At the HSE06 ΔSCF on r2SCAN+rVV10 geometries level, a C atom (in a molecule with no bond to the surface; bonded to H, 2 C and Ru; one of 10 alike) of intact adsorbed RuCp2 on α-cristobalite SiO2(101) surface with 4.9 single silanol groups per nm² (θ = 0.61 nm⁻²) (remark: not checked against measurements) shows a core-level C 1s binding-energy shift (relative to C bonded to H, 2 C and Ru in gaseous RuCp2) of 0.12 eV.